Simulation summary

r2SCAN, quasi-harmonic to first order gives HfGeO₄ (space group I4₁/amd) a r2SCAN-calculated average linear thermal expansivity at T = 300 K of 2.8 ppm/K, a r²SCAN mean coefficient of linear thermal expansion (CLTE) between 300 and 1000 K of 3.8 ppm/K, an average Grüneisen parameter at 300 K (r2SCAN) of 0.69 and a r2SCAN thermal pressure coefficient at 300 K of 1.78 MPa/K.
r2SCAN, quasi-harmonic to first order predicts that CuBe₃AlO₅ (space group P6₃mc) has a r2SCAN-calculated average linear thermal expansivity at T = 300 K of 5.2 ppm/K, a r²SCAN mean coefficient of linear thermal expansion (CLTE) between 300 and 1000 K of 7.9 ppm/K, an average Grüneisen parameter at 300 K (r2SCAN) of 1.02 and a r2SCAN thermal pressure coefficient at 300 K of 3.14 MPa/K.
r2SCAN+rVV10, quasi-harmonic to first order gives KC₄ (space group Immm) a r2SCAN-calculated average linear thermal expansivity at T = 300 K of 16.8 ppm/K, a r²SCAN mean coefficient of linear thermal expansion (CLTE) between 300 and 1000 K of 18.3 ppm/K, an average Grüneisen parameter at 300 K (r2SCAN) of 0.80 and a r2SCAN thermal pressure coefficient at 300 K of 0.86 MPa/K.
r2SCAN, quasi-harmonic to first order gives Sr4Dy2NiAl2O11 (space group C2/m) a r2SCAN-calculated average linear thermal expansivity at T = 300 K of 10.6 ppm/K, a r²SCAN mean coefficient of linear thermal expansion (CLTE) between 300 and 1000 K of 12.0 ppm/K, an average Grüneisen parameter at 300 K (r2SCAN) of 1.71, a r2SCAN thermal pressure coefficient at 300 K of 4.48 MPa/K, a r2SCAN a-axis CTE at 300 K of 12.0 ppm/K and a linear thermal expansion coefficient along the b axis at 300 K (r2SCAN) of 10.9 ppm/K.
r2SCAN, quasi-harmonic to first order predicts that LaSbSiO6 (space group P-6c2) has a r2SCAN-calculated average linear thermal expansivity at T = 300 K of 4.1 ppm/K, a r²SCAN mean coefficient of linear thermal expansion (CLTE) between 300 and 1000 K of 5.4 ppm/K, an average Grüneisen parameter at 300 K (r2SCAN) of 0.85 and a r2SCAN thermal pressure coefficient at 300 K of 1.94 MPa/K.
r2SCAN, quasi-harmonic to first order predicts that Sc₆IrO₁₂ (space group R3̄) has a r2SCAN-calculated average linear thermal expansivity at T = 300 K of 7.0 ppm/K, a r²SCAN mean coefficient of linear thermal expansion (CLTE) between 300 and 1000 K of 8.4 ppm/K, an average Grüneisen parameter at 300 K (r2SCAN) of 1.31 and a r2SCAN thermal pressure coefficient at 300 K of 3.63 MPa/K.
r2SCAN, quasi-harmonic to first order predicts that BaLa₂ZnO₅ (space group I4/mcm) has a r2SCAN-calculated average linear thermal expansivity at T = 300 K of 13.8 ppm/K, a r²SCAN mean coefficient of linear thermal expansion (CLTE) between 300 and 1000 K of 14.8 ppm/K, an average Grüneisen parameter at 300 K (r2SCAN) of 2.05 and a r2SCAN thermal pressure coefficient at 300 K of 4.78 MPa/K.
r2SCAN, quasi-harmonic to first order gives Cu₃Ge (space group I4/mmm) a r2SCAN-calculated average linear thermal expansivity at T = 300 K of 19.5 ppm/K, an average Grüneisen parameter at 300 K (r2SCAN) of 2.50 and a r2SCAN thermal pressure coefficient at 300 K of 8.04 MPa/K.
r2SCAN, quasi-harmonic to first order predicts that YAgO₂ (space group R3̄m) has a r2SCAN-calculated average linear thermal expansivity at T = 300 K of 3.5 ppm/K, a r²SCAN mean coefficient of linear thermal expansion (CLTE) between 300 and 1000 K of 4.7 ppm/K, an average Grüneisen parameter at 300 K (r2SCAN) of 0.56 and a r2SCAN thermal pressure coefficient at 300 K of 1.17 MPa/K.
r2SCAN, quasi-harmonic to first order gives Pt₂TiO₆ (space group P3̄1m) a r2SCAN-calculated average linear thermal expansivity at T = 300 K of 5.3 ppm/K, a r²SCAN mean coefficient of linear thermal expansion (CLTE) between 300 and 1000 K of 6.9 ppm/K, an average Grüneisen parameter at 300 K (r2SCAN) of 1.23 and a r2SCAN thermal pressure coefficient at 300 K of 3.47 MPa/K.
r2SCAN, quasi-harmonic to first order gives Sr₆Mg₂₃Zn (space group Fm3̄m) a r2SCAN-calculated average linear thermal expansivity at T = 300 K of 19.3 ppm/K, an average Grüneisen parameter at 300 K (r2SCAN) of 1.22 and a r2SCAN thermal pressure coefficient at 300 K of 1.74 MPa/K.
r2SCAN, quasi-harmonic to first order gives CrNiAl₂ (space group P4/mmm) a r2SCAN-calculated average linear thermal expansivity at T = 300 K of 12.2 ppm/K, a r²SCAN mean coefficient of linear thermal expansion (CLTE) between 300 and 1000 K of 13.2 ppm/K, an average Grüneisen parameter at 300 K (r2SCAN) of 1.57 and a r2SCAN thermal pressure coefficient at 300 K of 4.40 MPa/K.